First-principles data

[r2SCAN+rVV10] Ni₂LuYSb₂ (P4̄m2): ΔE_mix vs. F4̄3m YNiSb and F4̄3m LuNiSb = 3.510 meV/atom